compound & symmetry & system & method & result \\
\hline
WTi3O8 & Cmmm & V substituting for Ti (site 1 of 2), 1 in 6 & DFT (PBE) & density of states within about 0.4 eV of the Fermi level 0.454 states/eV per atom; spin polarisation near the Fermi level 30.18 %; net spin moment of the cell 3.426 μB \\
Ti2Pd3Si2 & R3m & Ge substituting for Si (11-fold site), 12.5% Ge & DFT (PBEsol) & density of states within about 0.4 eV of the Fermi level 0.476 states/eV per atom \\
TaSi2C3 & #156 & Sb substitutional on Ta, substitution level 1/4 & revTPSS & density of states within about 0.4 eV of the Fermi level 0.311 states/eV per atom \\
Li3La3Si4 & #38 & - & DFT (PBEsol) & density of states within about 0.4 eV of the Fermi level 0.602 states/eV per atom \\
Ba3SrHg2Bi4 & #8 & - & PBE+D3 & density of states within about 0.4 eV of the Fermi level 0.274 states/eV per atom; energy of mixing from Ba2HgBi2 and Sr2HgBi2 in the Ibam structure 7.129 meV/atom \\
Hf2ZrTiSe8 & #164 & - & r2SCAN+D3(BJ) & density of states within about 0.4 eV of the Fermi level 0.115 states/eV per atom \\
TaW3Si8 & #47 & neutral missing Si atom (next to 5 Si, 2 Ta and 3 W), calculated in a cell of 24 atoms & DFT (PBE) & density of states within about 0.4 eV of the Fermi level 0.355 states/eV per atom \\
Ag5CuSn2 & #6 & at a (001) biaxial strain of +0.8%, indices referred to the ordered structure's axes & WC & density of states within about 0.4 eV of the Fermi level 0.263 states/eV per atom \\